Simulation summary

When a surface O atom (bonded to Si, and to Y of the adsorbate; 0.3 Å below the adsorbate-free surface's top heavy atom) beside the adsorbed product of the step O-Y(C5H5)2* + O3 → O-Y(C5H5)(C5H5O3)* (earlier: YCp3 binds at O-H and loses Cp as CpH) on α-cristobalite SiO2(101) with 4.9 Q³ silanols/nm² (0.61 nm⁻² coverage) is calculated with r2SCAN ΔSCF on r2SCAN+rVV10 geometries (remark: its lab check passed, but had no case like this; the product may have lower forms), the O 1s BE (vs. E_vac of the adsorbate-free surface, one-point calibration to experiment) is 536.10 eV, the O 1s chemical shift referenced to the substrate's own O 1s line is -1.87 eV, the initial-state O 1s chemical shift referenced to the substrate signal is -1.17 eV and the core-hole screening contribution to the O 1s BE shift relative to the substrate signal is -0.70 eV. We ran PBEsol ΔSCF on r2SCAN+rVV10 geometries on a surface O atom (bonded to 2 Hf, and to Hf of the adsorbate; 0.5 Å below the adsorbate-free surface's top heavy atom; one of 2 alike) beside the adsorbed product of the step O-H* + (O)2HfCl2* → (O)3HfCl* + HCl (earlier: HfCl4 binds at O-H and loses Cl as HCl, then the grafted group loses Cl as HCl to another O-H) on (001)-oriented monoclinic HfO2 after surface hydroxylation (7.6 × 10¹⁴ OH/cm² in bridging sites) (0.95 nm⁻² coverage) (remark: its lab check passed, but had no case like this; the product may have lower forms) and found that its O 1s BE (vs. E_vac of the adsorbate-free surface, one-point calibration to experiment) is 535.40 eV and its O 1s chemical shift referenced to the substrate's own O 1s line is 0.00 eV.